First-principles data

| Formula | Space group | Theory | Result |
|---|---|---|---|
| orthorhombic BaCuO2 (barium cuprate) | Cmcm | DFT (r2SCAN) | first-neighbor distance r(Cu–O) 1.96 Å; first-neighbor distance r(Ba–O) 2.74 Å |
| tetragonal RhMgSr2O6 | I4/m | DFT (r2SCAN) | first-neighbor distance r(Rh–O) 1.91 Å; first-neighbor distance r(Mg–O) 2.03 Å; first-neighbor distance r(Sr–O) 2.61 Å |